Formula, Symmetry, Method, Remark, Magnetic moment [μB per atom]
Li7DyS5, P3m1, DFT-r2SCAN, 4f moments left out, 0.00
cadmium indate, P4122, DFT-r2SCAN, -, 0.00
NbMoO4, I41md, r2SCAN+U, -, 0.00
Cr(OH)3, P31m, DFT-PBE, -, 0.43
Pa(BH4)4, I-42m, r2SCAN+rVV10, the magnetic order is undecided, 0.05
KPbCrF6, F-43m, r2SCAN+U, the magnetic order is undecided, 0.33
La3EuSb2Te3, P63/mcm, DFT-PBE, -, 0.81
Rb2MoO3(SeO3), Pnma, r2SCAN+U, -, 0.00
Cu3AsS4, I-42m, DFT-r2SCAN, -, 0.00
Pd3Si4Br22, P-1, r2SCAN+rVV10, -, 0.00
MgHfTa2O6, P1, DFT-PBE, -, 0.00
TaRhB, Pnma, DFT-r2SCAN, -, 0.00